| compound | case | theory | minimum Ru–Ru bond length [Å] | longest Ru–Ru bond length [Å] | Ru–O bond length to the adsorbate [Å] | Ru–C bond length to the adsorbate [Å] |
|---|---|---|---|---|---|---|
| adsorbate-free Ru(0001) | surface Ru atom (bonded to 9 Ru, and to O and C of the adsorbate; level with the adsorbate-free surface's top heavy atom; one of 2 alike) beside intact adsorbed CO2, surface coverage 0.99 nm⁻² | r²SCAN+rVV10 | 2.56 | 2.80 | 2.12 | 2.36 |